Computed values

YScAl2N4 [Pmm2], Pmm2 configuration, 62% heteroatomic pairs by PBEsol → ΔE relative to the Pmm2 ordered structure (46% unlike pairs) 111.1 meV atom⁻¹
HfZrMo2N4 [Cm] by revPBE (remark: doubtful: it includes the strain energy of another functional's geometry) → ΔE relative to the Pmm2 ordered structure (46% unlike pairs) -174.5 meV atom⁻¹